1. clean germanium (111) surface with a 2×2 array of adatoms, reaction GeH3Cl(g) → GeH3* + Cl* (dissociative adsorption; GeH3 goes to the Ge rest atom and Cl to the Ge adatom) at an adatom and the nearest rest atom (bare Ge and bare Ge), cell cross-section 1.66 nm² parallel to the surface: r2SCAN+rVV10 new Ge-Ge bond length in the product 2.42 Å, interatomic distance of the newly created Cl-Ge bond in the reaction product 2.20 Å